| Compound | Symmetry | Theory | Remark | Highest-frequency Γ mode without LO–TO splitting [cm^-1] |
|---|---|---|---|---|
| FeCo | Pm-3m | PBEsol | without LO-TO splitting | 249 |